Simulation summary

When the Pd_Ni defect (16-fold site) in AuBe5-type HfNi5 (1 out of 20) is calculated with DFT (PBEsol), the ΔE_sub is -0.70 eV.
When the Bi_Ge defect in GeSi2O6 (C2, No. 5) (1 out of 4) is calculated with DFT (PBE) (remark: doubtful: it includes the strain energy of another functional's geometry), the ΔE_sub is 3.52 eV.
When the Al_Si defect in chalcopyrite zinc silicon diarsenide (I-42d, No. 122) (1 out of 8) is calculated with r2SCAN meta-GGA, the ΔE_sub is -0.15 eV.
We ran DFT (PBEsol) on Hf substituting for W in CoWP (Pnma) (1 in 8) and found that its ΔE_sub is -1.85 eV.
We ran DFT (PBEsol) on Zr substituting for Nb in TaNbO5 (P2/m) (1 in 4) (remark: doubtful) and found that its ΔE_sub is 0.23 eV.
We ran DFT-LDA on the Sb_Se defect (next to 1 Pt and 2 Sn) in SnPtSe4 (P2/m, No. 10) (1 out of 16) (remark: doubtful: it includes the strain energy of another functional's geometry) and found that its ΔE_sub is 0.87 eV.
We ran DFT (PBE) on the Br_S defect in wurtzite cadmium(II) sulfide (1-in-18 doping, with +0.75% equibiaxial strain parallel to (0001)) and found that its ΔE_sub is 0.60 eV.
When the Sc_Zr defect in C15 ZrMo2 (1 out of 8) is calculated with PET-OMat-S (machine-learned potential), the ΔE_sub is 0.37 eV.